Calculations on C12H17KO (space group No. 4) with r²SCAN+rVV10 (remark: elastically unstable) yield a 44 component of the elastic stiffness tensor in Voigt notation of -0.6 GPa, a 55 component of the elastic stiffness tensor in Voigt notation of 4.2 GPa, a 66 component of the elastic stiffness tensor in Voigt notation of 6.0 GPa, a 15 component of the elastic stiffness tensor in Voigt notation of 0.1 GPa, a 25 component of the elastic stiffness tensor in Voigt notation of 1.0 GPa and a 35 component of the elastic stiffness tensor in Voigt notation of 2.3 GPa.

Calculations on Nb1 Rb1 S6 (space group No. 9) with r²SCAN+rVV10 yield a m_h* (15° from a) of 3.2 m0, a m_h* (15° from c*) of 4.4 m0 and a hole effective mass along [010] of 36 m0.

With r²SCAN+rVV10, we obtain for As2 Cs1 K1 Pb2 (space group No. 156) an energy separation ΔE to the next valence band of 0.58 eV.

Calculations on Ba1 F6 Rb1 (space group No. 200) with DFT (r2SCAN) yield a calculated band gap of 2.41 eV.

With DFT (r2SCAN), we obtain for F8 K2 Pt1 (space group No. 12) an average Bader charge of K of 0.92 e, an average Bader charge of Pt of 2.33 e and an average Bader charge of F of -0.52 e.

Calculations on K3 Sb1 Se3 (space group No. 198) with DFT (r2SCAN) yield a r²SCAN bandgap excluding SOC of 2.66 eV.

Calculations on Cr1 F6 Na1 Zn1 (space group No. 163) with r²SCAN+U yield an average Bader volume of Na of 8.4 Å³, an average Bader volume of Zn of 8.7 Å³, an average Bader volume of Cr of 7.5 Å³ and an average Bader volume of F of 14.8 Å³.

Calculations on Ni1 O6 Sn1 Ta1 (space group No. 102) with r²SCAN+U yield an average volume per atom of 11.2 Å³/atom.

With DFT (r2SCAN), we obtain for In1 Rh2 Zn1 (space group No. 123) a rhodium 4d density of states at the Fermi energy per eV per rhodium atom of 0.50, a zinc 3d density of states at the Fermi energy per eV per zinc atom of 0.013, an indium 5s density of states at the Fermi energy per eV per indium atom of 0.018 and an indium 5p density of states at the Fermi energy per eV per indium atom of 0.12.

With r²SCAN+U, we obtain for Fe3 Mn13 O32 (space group No. 12) a fully spin-polarised energy range at the top of the valence band of 0.17 eV and an energy of the other spin channel's band edge above the conduction band minimum of 0.22 eV.

Calculations on N8 Sr3 Th3 U1 (space group No. 166) with DFT (r2SCAN) yield an energy above the ground-state hull of 34 meV atom⁻¹, a cohesive energy (E_coh) of 6.00 eV/atom, a theoretical density of 7.75 g/cc and a formation energy with SOC of -1.549 eV/atom.

Calculations on Ga3 La2 Pt4 Sc1 (space group No. 115) with DFT (r2SCAN) yield a first-neighbor distance r(Pt–Ga) of 2.54 angstrom, a first-neighbor distance r(Sc–Pt) of 2.69 angstrom and a first-neighbor distance r(La–Pt) of 3.25 angstrom.